First-principles data

compound	symmetry	case	theory	remark	result
beta-gallium sesquioxide	-	C_O defect, at the O site with 3 Ga neighbors (average distance 1.91 Å), spin moment 1 μB in the +3 charge state and 0 μB in the +2 charge state, with the +3 charge state in a metastable structure	HISS	it has rearranged away from the named sites; one charge is never the lowest (negative U); such barriers missed their lab check, and real ones can be far lower	height of the crossing point above the initial-state minimum in the configuration coordinate diagram, electron capture at q = +3 0.33 eV; Marcus-theory energy barrier to electron capture, initial charge +3 0.39 eV
4H-SiC	P63mc	interstitial O, net spin 1 μB at charge -1 and 0 μB at charge -2, in a metastable form at charge -1	DD-r2SCAN	one charge is never the lowest (negative U); the carrier changes its orbital on the way; from an extrapolated curve; such barriers missed their lab check, and real ones can be far lower	hole capture barrier E_b (classical, CCD, initial charge state q = -2) 0.13 eV
monoclinic hafnium(IV) oxide	-	Au_Hf defect, total magnetic moment 1 μB for q = 0 and 0 μB for q = -1	hybrid DFT (HSE06)	one charge is never the lowest (negative U); the host also self-traps holes; from an extrapolated curve; such barriers missed their lab check, and real ones can be far lower	hole capture barrier E_b (classical, CCD, initial charge state q = -1) 0.00 eV; non-radiative hole-capture barrier by Marcus theory, starting from charge state -1 0.01 eV
quartz (silicon(IV) oxide)	P3221	H_i–F_i complex, overall spin moment 1 μB when the defect charge is +1, 0 μB when it is 0, metastable arrangement when it is +1	HISS	from an extrapolated curve; such barriers missed their lab check, and real ones can be far lower	hole capture barrier E_b (classical, CCD, initial charge state q = 0) 0.26 eV; non-radiative hole-capture barrier by Marcus theory, starting from charge state 0 0.29 eV
wurtzite gallium mononitride	P63mc	V_Ga–Mn_Ga complex, total magnetic moment 2 μB for q = -1 and 3 μB for q = -2	DD-r2SCAN	the spin is unsure; may be a broken-symmetry spin state; from an extrapolated curve; such barriers missed their lab check, and real ones can be far lower	height of the crossing point above the initial-state minimum in the configuration coordinate diagram, electron capture at q = -1 0.32 eV; hole capture barrier E_b (classical, CCD, initial charge state q = -2) 1.29 eV
diamond-cubic germanium	Fd-3m	F_i–V_Ge complex, total magnetic moment 1 μB for q = 0 and 2 μB for q = -1	HISS	the spin is unsure; from an extrapolated curve; such barriers missed their lab check, and real ones can be far lower	hole capture barrier E_b (classical, CCD, initial charge state q = -1) 0.32 eV
beta-trisilicon tetranitride	-	Ir_i defect, total magnetic moment 0 μB for q = -1 and 1 μB for q = -2	hybrid DFT (HSE06)	one charge is never the lowest (negative U); such barriers missed their lab check, and real ones can be far lower	height of the crossing point above the initial-state minimum in the configuration coordinate diagram, electron capture at q = -1 0.17 eV
diamond cubic elemental silicon	Fd-3m	V_Si–Sn_Si complex, total magnetic moment 1 μB for q = +1 and 2 μB for q = 0	DFT (r2SCAN)	it has rearranged away from the named sites; the spin is unsure; depends on the cell's size; such barriers missed their lab check, and real ones can be far lower	hole capture barrier E_b (classical, CCD, initial charge state q = 0) 0.17 eV; non-radiative hole-capture barrier by Marcus theory, starting from charge state 0 0.11 eV
indium gallium zinc oxide (InGaZnO4)	P2/m	N_i defect, ordered-cation model, N↑ − N↓ equivalent to 2 μB at q = +1 and 1 μB at q = 0, q = +1 not in its lowest-energy configuration but a metastable one	DFT (r2SCAN)	one charge is never the lowest (negative U); such barriers missed their lab check, and real ones can be far lower	height of the crossing point above the initial-state minimum in the configuration coordinate diagram, electron capture at q = +1 0.03 eV; Marcus-theory energy barrier to electron capture, initial charge +1 0.02 eV; hole capture barrier E_b (classical, CCD, initial charge state q = 0) 0.00 eV; non-radiative hole-capture barrier by Marcus theory, starting from charge state 0 0.01 eV
zinc-blende indium monophosphide	-	V_In defect, overall spin moment 1 μB when the defect charge is 0, 2 μB when it is -1, metastable arrangement when it is 0	HISS	the same atoms are lower as another defect; may be a broken-symmetry spin state; the spin is unsure; the carrier changes its orbital on the way; from an extrapolated curve; such barriers missed their lab check, and real ones can be far lower	hole capture barrier E_b (classical, CCD, initial charge state q = -1) 0.07 eV
monoclinic zirconium(IV) oxide	-	Rh_Zr defect, total magnetic moment 1 μB for q = 0 and 0 μB for q = -1	DFT (r2SCAN)	such barriers missed their lab check, and real ones can be far lower	height of the crossing point above the initial-state minimum in the configuration coordinate diagram, electron capture at q = 0 1.37 eV; Marcus-theory energy barrier to electron capture, initial charge 0 1.49 eV
bixbyite diindium trioxide	Ia-3	H_i–V_O complex, overall spin moment 1 μB when the defect charge is +2, 0 μB when it is +1, metastable arrangement when it is +1	hybrid DFT (HSE06)	one charge is never the lowest (negative U); the pair isn't bound at some charges; the host also self-traps holes; such barriers missed their lab check, and real ones can be far lower	hole capture barrier E_b (classical, CCD, initial charge state q = +1) 0.93 eV